With DFT (PBEsol), we obtain for a substitutional Cr atom in Rh a solute local moment of 0.7 μB and a defect-induced magnetic moment change ΔM of 0.3 μB.
Calculations on SiI2_ad → SiI_ad + I_ad on TiSi2(021) (C49 phase, Si termination, axes b > c > a) with r2SCAN+rVV10//rev-vdW-DF2 (remark: the same calculation in rev-vdW-DF2 missed its lab check; the saddle has no imaginary mode on a rigid slab) yield a saddle-point energy with respect to the gaseous reactant of -2.58 eV.
With CCSD(T)//ωB97X-D3(BJ), we obtain for the gas-phase dissociative ionization e⁻ + SnH2Et → SnH2 + C2H5⁺ + 2 e⁻ (remark: not checked against measurements) a minimum energy thermochemically required for the reaction at 0 K of 9.64 eV.
Calculations on the reaction HCl(g) → HCl(surface, split or whole) on hydroxylated α-Al2O3(0001), with 15.3 bridging OH per nm², after adsorbing 1.5 HCl per nm² (1.37 nm² cell) with r2SCAN+rVV10 (remark: not checked against measurements) yield a mean ΔE_rxn from zero up to this coverage of -0.94 eV and a mean differential reaction energy over the coverage step from 0.7 per nm² to this coverage of -0.84 eV.